At the PBEsol level, tin at the indium position (Sn_{In}) in ordered In0.5Ga0.5N (R3m) (1 in every 7 substituted) shows a substitution energy E_sub of 0.4 eV.
According to LDA, C3 N2 Nb4 Ta1 (Amm2) (remark: doubtful: it includes the strain energy of another functional's geometry) has a formation energy from the elements of -0.8 eV/atom.